Sn₂PbSi (P6̄m2), [0001] axis strained uniaxially by -2% | HSE06 hybrid DFT (remark: without LO-TO splitting) | top optical phonon: 427 cm-1
Hf₄SnPbAs₆ (I4̄2m) | r2SCAN meta-GGA | lowest optical phonon at the zone centre (negative if imaginary): 34.20 cm⁻¹
Ga₄B₃As₇ (R3m) | HSE06 hybrid DFT | mean electron mass: 0.16 m_e
RbPbTlBr₆ (P312), +1.5% (112̄0) biaxial strain, out-of-plane dimension fixed | r2SCAN meta-GGA | energy relative to the unstrained cell: 1.300 meV/atom | mean in-plane stress, positive in tension: 0.331 GPa